Computed values

According to HSE06 on r2SCAN geometries, a Zn atom (bonded to 4 O; 3.43 Å from the defect) at interstitial H (charge +1; as a hydroxyl; nearest metals Ga at 2.4 Å, In at 2.5 Å, Zn at 2.6 Å, Zn at 2.7 Å and In at 3.2 Å) in a-In–Ga–Zn–O with cation ratio In:Ga:Zn = 2:1:3 (remark: such values missed their lab check; a learned potential made the glass; includes a lasting rearrangement of the glass) has an electric quadrupole interaction constant C_Q(⁶⁷Zn) of 24.9 MHz.